Computed values

We ran DFT-r2SCAN on A15 Nb3Te and found that its density of states N(E) averaged over approximately EF ± 0.2 eV is 0.522 states/eV per atom, its modulus of rigidity (Hill average) is 93.65 GPa, its Hill-averaged Young's modulus is 239.2 GPa, its C11 is 326.8 GPa, its C12 is 104.9 GPa and its C44 is 83.63 GPa.